Simulation summary

When RuCoNi (I4mm, No. 107) is calculated with PET-OMat-S (machine-learned potential), the stiffness matrix element C44 is 160.9 GPa, the νH is 0.252, the aggregate compressional wave velocity VP is 5.719 km/s, the shear sound speed (polycrystalline) is 3.294 km/s and the Debye temperature from elastic wave velocities is 478.7 K. When MgPbZnS3 (P3m1, No. 156) is calculated with PET-MAD-S 1.6 (machine-learned potential), the stiffness matrix element C44 is 27.41 GPa, the νH is 0.410, the aggregate compressional wave velocity VP is 4.153 km/s, the shear sound speed (polycrystalline) is 1.624 km/s and the Debye temperature from elastic wave velocities is 202.2 K. We ran r²SCAN on B2 MgAg (Pm-3m, No. 221) and found that its stiffness matrix element C44 is 55.02 GPa, its νH is 0.306, its aggregate compressional wave velocity VP is 4.314 km/s, its shear sound speed (polycrystalline) is 2.280 km/s and its Debye temperature from elastic wave velocities is 289.7 K. Experimentally, it has a C44 of 51.7 GPa (beta', single crystal, 77 K). When InP (P63mc, No. 186) (keeping the InAs lattice) is calculated with WC (remark: doubtful), the stiffness matrix element C44 is 22.47 GPa, the νH is 0.190, the aggregate compressional wave velocity VP is 4.108 km/s, the shear sound speed (polycrystalline) is 2.540 km/s and the Debye temperature from elastic wave velocities is 272.1 K. In the lab, unstrained InP (F-43m) shows a Poisson's ratio of 0.36 and a Debye temperature of 422 K (300 K, calorimetric). In the lab, unstrained InP (zincblende, F-43m) shows a longitudinal speed of sound of 5.13 km/s (300 K) and a transverse speed of sound of 3.1 km/s (300 K).